Calculated properties

Formula & Symmetry & Case & Theory & Result \\
\hline
CaCuZn & Pnma & wavelength: 555, thickness: 10 & PBEsol & least plasma energy over polarisations 4.23 eV; ratio of the second-greatest to the greatest of the three principal plasma energies 0.77; reflectance at 555 nm 73 %; plasmonic quality −ε1/ε2 at 555 nm 1.14; lightness L* 88; redness a* -5 \\
AcSbTe & P4/nmm & wavelength: 633, thickness: 10 & r2SCAN+rVV10 & least plasma energy over polarisations 0.91 eV; reflectance at 633 nm 36 %; plasmonic quality −ε1/ε2 at 633 nm 0.00; lightness L* 54; redness a* 19; yellowness b* -7 \\
KCo$_2$P$_2$ & I4/mmm & wavelength: 633, thickness: 10 & r2SCAN & least plasma energy over polarisations 1.01 eV; reflectance at 633 nm 48 %; plasmonic quality −ε1/ε2 at 633 nm 0.00; lightness L* 74; redness a* -3; yellowness b* 17 \\
Ba$_3$Nb$_2$O$_7$ & I4/mmm & wavelength: 633, thickness: 200 & PBEsol & least plasma energy over polarisations 1.02 eV; ratio of the second-greatest to the greatest of the three principal plasma energies 1; width of the clear window above the lowest plasmon 0.85 eV; reflectance at 633 nm 8 %; plasmonic quality −ε1/ε2 at 633 nm 0.00; lightness L* 25 \\
SrHgTl$_2$ & P4/mmm & wavelength: 532, thickness: 10 & PBEsol & least plasma energy over polarisations 6.46 eV; reflectance at 532 nm 84 %; plasmonic quality −ε1/ε2 at 532 nm 2.77; lightness L* 93; redness a* -2; yellowness b* 8 \\
AgO & P4$_2$/mmc & wavelength: 633, thickness: 10 & r2SCAN & least plasma energy over polarisations 2.92 eV; width of the clear window above the lowest plasmon 0.38 eV; reflectance at 633 nm 10 %; plasmonic quality −ε1/ε2 at 633 nm 0.00; lightness L* 53; redness a* -9 \\
MgPtAs & F-43m & wavelength: 633, thickness: 10 & PBEsol & least plasma energy over polarisations 5.83 eV; width of the hyperbolic range of photon energy 0.00 eV; contrast of the reflectance between polarisations at 633 nm 0 points \\
CsKAu & Pnma & - & r2SCAN & least plasma energy over polarisations 1.90 eV; share of sunlight that a flat surface absorbs 60 %; plasmonic quality −ε1/ε2 at 633 nm 1.03; reflectance at 633 nm 54 %; transmittance of daylight through a film 10 nm thick 85 % \\
ThBeAlC$_2$ & P3m1 & wavelength: 633, thickness: 10 & r2SCAN & least plasma energy over polarisations 2.12 eV; reflectance at 633 nm 35 %; plasmonic quality −ε1/ε2 at 633 nm 0.00; lightness L* 67; redness a* -1; yellowness b* -5 \\
CuBe & Pm-3m & - & r2SCAN & least plasma energy over polarisations 9.73 eV; share of sunlight that a flat surface absorbs 9 %; plasmonic quality −ε1/ε2 at 800 nm 11.25; reflectance at 800 nm 97 %; transmittance of daylight through a film 10 nm thick 58 % \\
CaHf$_2$N$_3$ & P6$_3$/mmc & wavelength: 633, thickness: 10 & PBEsol & least plasma energy over polarisations 4.37 eV; width of the clear window above the lowest plasmon 0.59 eV; reflectance at 633 nm 12 %; plasmonic quality −ε1/ε2 at 633 nm 0.00; lightness L* 50; redness a* -4 \\
rock salt YSe & Fm-3m & - & r2SCAN & least plasma energy over polarisations 6.46 eV; share of sunlight that a flat surface absorbs 28 %; plasmonic quality −ε1/ε2 at 633 nm 2.80; reflectance at 633 nm 78 %; transmittance of daylight through a film 10 nm thick 79 %; contrast of the reflectance between polarisations at 633 nm 0 points \\